Calculated properties

v2-sregTM gives v(N)^0 (next to 4 Hf, 1 Ti and 1 Zr) in monoclinic ordered Hf0.375Zr0.375Ti0.25N (space group No. 8) (48-atom supercell) an electronic density of states near the Fermi level (within about 0.4 eV) of 0.383 states/eV per atom.

DFT-PBEsol gives v(Zr)^0 in monoclinic ZrTaC2 (space group No. 12) (32-atom supercell) an electronic density of states near the Fermi level (within about 0.4 eV) of 0.236 states/eV per atom.

r2SCAN+SOC gives Ga substituting for Si in La3Pd2Si2N3 (space group I4/mmm) (1 in 10) an electronic density of states near the Fermi level (within about 0.4 eV) of 0.320 states/eV per atom.

DFT-PBEsol gives v(N)^0 (next to 1 Cr and 5 Nb) in tetragonal Nb2CrRuN2 (space group No. 99) (24-atom supercell) an electronic density of states near the Fermi level (within about 0.4 eV) of 0.733 states/eV per atom, a spin polarization around the Fermi energy of 2.66 %, a total magnetic moment per cell of 1.416 Bohr magnetons and a maximum atom-resolved spin moment of 0.999 Bohr magnetons.